At the LDA level, Nb2VRh (space group P4/mmm) (+4.5% biaxial strain in the (001) plane) shows an electronic DOS in a window of about ±0.2 eV centered on the Fermi energy of 0.995 states/eV per atom and a ⟨vF⟩ of 2.957 10⁵ m/s.
According to LDA (VWN), TiTa2Mo3 (space group Cmm2) has an electronic DOS in a window of about ±0.2 eV centered on the Fermi energy of 1.050 states/eV per atom.
At the HSE06 level, BaSbAs (space group Cmmm) (at 4.5 GPa) (remark: doubtful) shows an electronic DOS in a window of about ±0.2 eV centered on the Fermi energy of 0.314 states/eV per atom.
At the r2SCAN level, Nb3CrC4 (space group Pm-3m) (+2% biaxial strain in the (001) plane) shows an electronic DOS in a window of about ±0.2 eV centered on the Fermi energy of 0.316 states/eV per atom, a spin polarisation of the electronic states near the Fermi level of 1.68 %, a maximum local spin moment of 2.418 Bohr magnetons, a strain energy of 18.24 meV atom⁻¹ and an average of the two in-plane principal stresses (tension taken as positive) of 12.80 GPa.
At the PBEsol+D3(BJ) level, Sn2Pb3Si3 (space group Cmm2) (-0.5% biaxial strain in the (001) plane) shows an electronic DOS in a window of about ±0.2 eV centered on the Fermi energy of 0.175 states/eV per atom.
At the r2SCAN+rVV10 level, CaScPt2Ga2 (space group P-3m1) shows an electronic DOS in a window of about ±0.2 eV centered on the Fermi energy of 0.530 states/eV per atom.
At the HSEsol level, SrCa2Cu (space group P4mm) shows an electronic DOS in a window of about ±0.2 eV centered on the Fermi energy of 0.789 states/eV per atom and a ⟨vF⟩ of 3.762 10⁵ m/s.
At the rSCAN level, Mg2PtCu (space group I4/mmm) (on the lattice of Mg2PtPd) shows an electronic DOS in a window of about ±0.2 eV centered on the Fermi energy of 0.322 states/eV per atom and a ⟨vF⟩ of 10.04 10⁵ m/s.
According to OFR2, CuPt-type GaAs0.5Sb0.5 has an electronic DOS in a window of about ±0.2 eV centered on the Fermi energy of 0.019 states/eV per atom.
According to r2SCAN, ordered Pt2Ge0.5Si0.5 (space group P4mm) has an electronic DOS in a window of about ±0.2 eV centered on the Fermi energy of 0.208 states/eV per atom, a free-carrier plasma energy averaged over all directions of 3.059 eV, a basal-plane Drude plasma energy ħω_p of 3.216 eV, an intraband plasma frequency ωp (E ∥ c) of 2.717 eV, an orientation-averaged ρλ product of 30.67 10⁻¹⁶ Ω m² and a basal-plane resistivity scaling figure of merit (ρ0λ) of 26.39 10⁻¹⁶ Ω m².
According to SG4, ZrMoN (space group P4/nmm) has an electronic DOS in a window of about ±0.2 eV centered on the Fermi energy of 0.436 states/eV per atom, an arithmetic mean of the Voigt and Reuss shear moduli of 146.2 GPa, a Young's modulus (Voigt–Reuss–Hill average) of 370.3 GPa, an elastic stiffness coefficient c11 of 467.2 GPa, an elastic stiffness coefficient c12 of 163.0 GPa and an elastic stiffness coefficient c13 of 158.7 GPa.
At the HSE06 level, MnCuN (space group P4/nmm) (at 12 GPa) (remark: doubtful: it relaxed to a cell whose proportions differ from the given one's by over 8%) shows an electronic DOS in a window of about ±0.2 eV centered on the Fermi energy of 0.174 states/eV per atom, a spin polarisation of the electronic states near the Fermi level of -12.19 % and a maximum local spin moment of 3.408 Bohr magnetons.